Computed values

We ran LAK on r2SCAN geometries on an O atom (bonded to 2 In and 2 Zn; 1.53 Å from the defect) at an O vacancy (charge +2; the missing O was bonded to 1 In and 3 Zn; nearest metals In at 2.0 Å, Zn at 2.0 Å, Zn at 2.3 Å, Zn at 3.1 Å and Zn at 3.2 Å) in reduced-density amorphous InGaZnO₄ (ρ = 4.75 g cm⁻³) (remark: such values missed their lab check; a learned potential made the glass) and found that its C_Q (e²qQ/h) of ¹⁷O is 2.78 MHz.